Calculated properties

r2SCAN ΔSCF on r2SCAN+rVV10 geometries gives a surface O atom (bonded to 3 Hf, and to Al of the adsorbate; 3.1 Å below the adsorbate-free surface's top heavy atom) beside intact adsorbed AlMe2Cl on amorphous HfO2 surface at a coverage of 6.7 F atoms per nm² (adsorbed at an areal density of 0.84/nm²) (remark: its lab check passed, but had no case like this; one small patch, and a learned potential made the glass; the surface is metastable, as it has a lower form) a core-level O 1s binding energy (from the vacuum level of the adsorbate-free surface, calibrated to one measured line) of 536.63 eV, a core-level O 1s binding-energy shift (relative to the substrate's own line) of 1.00 eV, an initial-state part of the O 1s shift (relative to the substrate's own line) of 0.79 eV and a final-state (screening) part of the O 1s shift (relative to the substrate's own line) of 0.21 eV.